Simulation summary

Calculations on TiRhAl2 (P4/mmm) with r2SCAN yield an electrical resistivity at 300 K of 23.0 μΩ cm.

Calculations on delta′-NbN (P63/mmc) (-2.4% biaxial strain in the (0001) plane) with r2SCAN yield an electrical resistivity at 300 K of 17.9 μΩ cm. In the lab, unstrained NbN (fcc, Fm-3m) shows a resistivity of 78 μΩ cm.